Computed values

Task: estimate the revPBE+D3(BJ) result for a (10-10)-oriented surface of trigonal SnGe (#164) (7.4 Å film, hydrogen-capped).
Answer: calculated energy band gap 0.00 eV